Calculated properties

Crystal; Case; Functional; Remark; Thermodynamic charge-state transition energy (+1/0) measured from the valence band top of amorphous Si3N4 [eV]; Thermodynamic charge-state transition energy (0/-1) measured from the valence band top of amorphous Si3N4 [eV]; Thermodynamic charge-state transition energy (-2/-3) measured from the valence band top of amorphous Si3N4 [eV]
an N vacancy near the interface of SiO2 on Si3N4 (model 2); 4.9 Å into the amorphous Si3N4 from interface 2, at a site bonded to 3 Si; TASK; "one site in one model; a metastable level in HSE06; not converged with the cell's size; the same calculation in HSE06 missed its lab check"; 2.30; 1.66; 2.76